{"compound": "4H-SiC", "space_group": "P63mc, hexagonal", "system": "Ir incorporated on the Si sublattice (Ir_Si), 4H polytype, charge 0, spin 1/2, on the hexagonal site of Si, about Cs symmetry, nucleus: C with 4 Si at 1.88 to 1.89 Å, 4.76 Å from the atom with the most spin, mean of 2 alike", "method": "r²SCAN on HSE06 geometries", "remark": "in a test radical the isotropic part was over 25% off the all-electron value", "isotropic ¹³C hyperfine coupling a [MHz]": 20.6, "axial ¹³C hyperfine coupling b (A∥ = a + 2b) [MHz]": 1.67}